DFT results

rutile TiO2 with 3 Hf for Ti in 8 formula units, one quasi-random cell, stress-free, space group Imm2, the ideal rutile cell's axes a ≤ b by LDA (remark: not checked against measurements; the cell is polar, so this may be a frozen ferroelectric's response; undoped rutile TiO2 comes out much too soft; includes local shifts around the defects) -> P_ionic from formal oxidation states 12.1 μC cm⁻²
perovskite SrTiO3 with 1 Ga for Ti and 1 Nb for Ti in 8 formula units, lowest arrangement found, stress-free, space group P1, pseudocubic axes a ≤ b ≤ c by r2SCAN+rVV10 (remark: not checked against measurements; the cell is polar, so this may be a frozen ferroelectric's response; omits the quantum motion that keeps real SrTiO3 non-polar; includes local shifts around the defects) -> P_ionic from formal oxidation states 5.9 μC cm⁻²